Simulation summary

orthorhombic LiZrNO in Pmmn was studied in r2SCAN, where its ΔHf equals -2.37 eV per atom.

Within LDA+SOC, tetragonal AlGaSe₅ in I4̄ is found to have a ΔHf of -0.47 eV per atom.